{"compound": "CuAs2O6", "space_group": "C2/m, no. 12", "method": "r2SCAN and HSE06", "highest longitudinal-optic (LO) polar mode frequency [1/cm]": 781}
{"compound": "monazite-type ThSiO4", "method": "DFT (r2SCAN)", "highest longitudinal-optic (LO) polar mode frequency [1/cm]": 1057}
{"compound": "BaZn(SO4)2", "space_group": "P-3", "method": "DFT (r2SCAN)", "highest longitudinal-optic (LO) polar mode frequency [1/cm]": 1213}
{"compound": "Ca2BiNbO6", "space_group": "Cmc21", "method": "DFT (r2SCAN)", "highest longitudinal-optic (LO) polar mode frequency [1/cm]": 843}
{"compound": "CuMo2SbO8", "space_group": "C2/c", "method": "DFT (r2SCAN)", "highest longitudinal-optic (LO) polar mode frequency [1/cm]": 880}
{"compound": "Ni3(AsO4)2", "space_group": "Cmce", "method": "r2SCAN+U and HSE06", "highest longitudinal-optic (LO) polar mode frequency [1/cm]": 901}
{"compound": "Sr2LaNbO6", "space_group": "P21/c, no. 14", "method": "DFT (r2SCAN)", "highest longitudinal-optic (LO) polar mode frequency [1/cm]": 672}
{"compound": "ordered Ga0.25Al0.75N", "space_group": "Cm, no. 8", "method": "DFT (r2SCAN)", "highest longitudinal-optic (LO) polar mode frequency [1/cm]": 883}